Calculated properties

compound  system  theory  remark  result
clean amorphous Al2O3 with adsorbed H2S  coverage 0.90 per nm², intact  RPBE-D3//r2SCAN+rVV10  not checked against measurements; one small patch, and a learned potential made the glass; at best metastable, as a reacted form is lower in r2SCAN+rVV10  E_slab+ads − E_slab − E_ads,free -0.81 eV
adsorbed AlCl3 on amorphous SiO2 at an OH coverage of 4.1 groups per nm²  coverage 0.69 per nm², intact  RPBE-D3//r2SCAN+rVV10  the same calculation in r2SCAN+rVV10 missed its lab check; one small patch, and a learned potential made the glass; counts from the monomer, though the vapour can be largely dimers; the surface is metastable, as it has a lower form  E_slab+ads − E_slab − E_ads,free -1.52 eV
tricarbonyl(1,3-cyclohexadiene)ruthenium adsorbed on Si(100)-(2×1), with one Cl on each dimer atom  coverage 0.85 per nm², intact  ωB97M-V//r2SCAN+rVV10  not checked against measurements  E_slab+ads − E_slab − E_ads,free -0.51 eV
MgCp2 adsorbed on TiN(111), with a full layer of O in the places of the next N  coverage 1.08 per nm², intact  r2SCAN+rVV10  not checked against measurements; an idealized termination  E_slab+ads − E_slab − E_ads,free -0.55 eV
SiHMe3 adsorbed on fluorinated monoclinic HfO2(001), with 7.6 bridging F per nm²  coverage 0.95 per nm², intact  r2SCAN+rVV10  not checked against measurements; one of several forms of this termination; the surface is metastable, as it has a lower form  E_slab+ads − E_slab − E_ads,free -0.86 eV
CH2CO adsorbed on Mo(111)  -  optB88-vdW//rev-vdW-DF2  the same calculation in rev-vdW-DF2 missed its lab check  chemisorption or physisorption energy (negative if bound) -2.69 eV; energy of formation from CH4(g), H2O(g) and H2(g) 1.09 eV
NH3 adsorbed on bare Ru(0001)  coverage 0.99 per nm², intact  r2SCAN+rVV10  this method missed its lab check  E_slab+ads − E_slab − E_ads,free -1.30 eV
F atom adsorbed on the Si-terminated TaSi2(10-12) surface  -  RPBE//rev-vdW-DF2  the same calculation in rev-vdW-DF2 missed its lab check  chemisorption or physisorption energy (negative if bound) -4.71 eV; reaction energy of formation from gaseous HF and gaseous H2 -1.03 eV
SiHMe3 adsorbed on Si0.5Ge0.5(100)-(2×1), with one Cl on each dimer atom  coverage 0.82 per nm², intact  ωB97M-V//r2SCAN+rVV10  not checked against measurements; one random arrangement of the alloy  E_slab+ads − E_slab − E_ads,free -0.30 eV
Hf(NMe2)4 adsorbed on hydroxylated bixbyite In2O3(111), with 3.4 bridging OH per nm²  coverage 0.56 per nm², intact  r2SCAN+rVV10  not checked against measurements; at best metastable, as a reacted form is lower in r2SCAN+rVV10; a bond of the surface opens  E_slab+ads − E_slab − E_ads,free -2.36 eV
SiH2I2 adsorbed on the β-Si3N4(0001) surface bearing 6.0 F and 6.0 NH groups per nm²  coverage 0.67 per nm², intact  RPBE-D3//r2SCAN+rVV10  not checked against measurements  E_slab+ads − E_slab − E_ads,free -0.44 eV
SiH2Cl2 on the (0001) face of hydroxylated hexagonal La2O3 with 10.0 OH/nm²  coverage 0.83 per nm², intact  RPBE-D3//r2SCAN+rVV10  not checked against measurements; partly dissociated, with a bond stretched by over 18%; one of several forms of this termination; the surface is metastable, as it has a lower form; at best metastable, as a reacted form is lower in r2SCAN+rVV10; a bond of the surface opens  E_slab+ads − E_slab − E_ads,free -1.75 eV